r²SCAN predicts that tetragonal Cu2CdSiSe4 (P-42m) has a formation energy of -0.43 eV/atom.
r²SCAN gives tetragonal Mn7Pt9 (I4/mmm) a formation energy of -0.70 eV/atom.